Computed values

ωB97M-V/C-PCM//B3LYP-D4 gives the aqueous oxidation of the Si-Si bond of SiH(SiH3)F-SiH3 (a cluster model of silicon) by H2O2 with NH3 (3 further explicit waters, etchant at 1 mol/L, its parts already together, multistep oxidation) (remark: this method missed its lab check) a Gibbs energy barrier at 25 °C (largest rise from the reactants or any minimum reached first) of 41.7 kJ/mol and a log10 of the Eyring rate per bond in s⁻¹ (25 °C, 1 mol/L of preassociated etchant) of 5.5.